DFT results

r2SCAN with semicore states predicts that an O atom (bonded to 1 Ga and 3 Zn at 1.81 to 2.09 Å) in amorphous InGaZnO4 (cooled at 3 K/ps) (defect-free, quenched sample 2) (remark: such values missed their lab check; a learned potential made the glass; the sign means little, as η is near 1) has a ¹⁷O quadrupole coupling C_Q (eQV_zz/h) of -3.19 MHz.